Computed values

At the r2SCAN level, orthorhombic B2 Be1 C2 [Pmmn, no. 59] shows a high-frequency edge of the phonon DOS of 1349 cm⁻¹, a highest Γ-point LO phonon wavenumber of 1349 cm⁻¹, a DOS-weighted average phonon frequency ω$_{av}$ of 733 cm⁻¹, a first-moment Debye temperature of 1406 K, a maximum phonon gap of 0 cm⁻¹ and a vibrational energy at 0 K of 136.3 meV atom⁻¹.
According to r²SCAN + spin-orbit coupling, cubic Bi6 O19 Sr4 [I23, no. 197] (remark: The undoped crystal's own electrons and holes change the coefficient by 10 μV/K or more up to 10¹⁹ per cm³ at 600 K and up to 10²⁰ at 900 K, and the second set's often at heavier doping and lower temperature too. Those values, of which some even have their sign reversed, hang on the gap, and on giving electrons and holes the same relaxation time. r2SCAN usually makes a gap too narrow. HSE06 gives these bands a gap of 1.57 eV; The holes are so heavy that they may hop rather than move in bands, which the calculation assumes) has an intrinsic carrier conc. (T = 600 K) of 2.7e+17 cm⁻³ and an intrinsic carrier conc. (T = 900 K) of 4.4e+18 cm⁻³.
According to r2SCAN, orthorhombic Cr1 Fe1 P1 [Pnma, no. 62] has a mean onsite force constant of the chromium atoms of 161 N/m, a mean onsite force constant of the iron atoms of 292 N/m and a mean onsite force constant of the phosphorus atoms of 269 N/m.
According to r²SCAN+U, Na2CoCl4 [Pnma] has an rms vibrational amplitude of Na in the a direction at 298 K of 0.182 Å, a Na rms displacement from equilibrium along b, ⟨u_b²⟩^(1/2), at 298 K of 0.175 Å, an rms displacement of Na along c at 298 K of 0.169 Å, an rms vibrational amplitude of Co in the a direction at 298 K of 0.158 Å, a Co rms displacement from equilibrium along b, ⟨u_b²⟩^(1/2), at 298 K of 0.158 Å and an rms displacement of Co along c at 298 K of 0.129 Å.